{"compound": "low-cristobalite SiO2(101) (single-silanol coverage: 4.9 nm⁻²)", "system": "band of the Hf-O stretch of OH bonded to Hf (mixed with the motion of the slab's own bonds; one mode per cell) at the reacting site after the step O-HfBr3* + H2O → O-HfBr2(OH)* + HBr (earlier: HfBr4 binds at O-H and loses Br as HBr), cell area 1.6 nm²", "method": "rev-vdW-DF2", "remark": "not checked against measurements; the product may have lower forms; less sure, as it couples to atoms that were held", "infrared band strength per cell for out-of-plane polarisation [km/mol]": 3.7}
{"compound": "otherwise H-covered Si(110)", "system": "band of the Si-H stretch of SiH bonded to Ge and two Si (one mode per cell) at the reacting site after the step B2H6(g) → BH3* + BH3(g) (at two bonded surface atoms (bare Ge and bare Ge)), 1.3 nm² cell", "method": "r²SCAN+rVV10", "remark": "not checked against measurements; the product may have lower forms", "infrared band strength per cell for out-of-plane polarisation [km/mol]": 7.3}
{"compound": "β-Si3N4(0001) with 6.0 NH2 and 6.0 NH per nm²", "system": "band of the rock of NH2 bonded to Si (the lower in wavenumber of 2 such; one mode per cell) at the reacting site after the step N-MoF5* + N2H4 → N-MoF4(NHNH2)* + HF (earlier: MoF6 binds at N-H and loses F as HF; one surface proton had also moved), 1.5 nm² cell", "method": "PBEsol", "remark": "not checked against measurements; the product may have lower forms", "infrared band strength per cell for out-of-plane polarisation [km/mol]": 0.5}
{"compound": "amorphous InGaZnO4 with a surface OH density of 6.9 nm⁻²", "system": "band of the O-H stretch of OH bonded to Ga (one mode per cell) at the reacting site after the step O-H* + SiMe3(NMe2) → O-SiMe3* + HNMe2, cell area 1.2 nm²", "method": "r²SCAN+rVV10", "remark": "not checked against measurements; one small patch, and a learned potential made the glass; the product may have lower forms", "infrared band strength per cell for out-of-plane polarisation [km/mol]": 2.6}
{"compound": "Mo(110) (clean)", "system": "band of the symmetric Mo-C stretch of C bonded to three Mo, O and Ru (mixed with the antisymmetric Ru-C stretch of C bonded to three Mo, O and Ru; the lower in wavenumber of 2 such; one mode per cell) at the reacting site after the step Ru(dmbd)(CO)3 → Ru(dmbd)(CO)2* + CO* (dmbd = 2,3-dimethylbutadiene), cell area 1.1 nm²", "method": "r²SCAN+rVV10", "remark": "not checked against measurements; the product may have lower forms", "infrared band strength per cell for out-of-plane polarisation [km/mol]": 1.9}
{"compound": "α-Al2O3(0001) (hydroxylated, bridging OH: 15.3 nm⁻²)", "system": "band of the Al-O stretch of OH bonded to two Al (4 modes per cell) at the reacting site after the step O-H* + MoOCl4 → O-MoOCl3* + HCl, cell area 1.4 nm²", "method": "PBEsol", "remark": "not checked against measurements; the product may have lower forms; less sure, as it couples to atoms that were held; rough, from few k-points", "IR band intensity per simulation cell (sum over both field directions parallel to the surface) [km/mol]": 640}